Computed values

[r²SCAN] Mn3Ni7Ge2 [I4/mmm]: bulk elastic modulus = 174 GPa
[r²SCAN+U] Mg14CrVO16 [Pmmm]: bulk elastic modulus = 167 GPa
[r²SCAN] AuSn [Fm-3m]: bulk elastic modulus = 82 GPa
[r²SCAN] Yb-124 (Ba2YbCu4O8): bulk elastic modulus = 117 GPa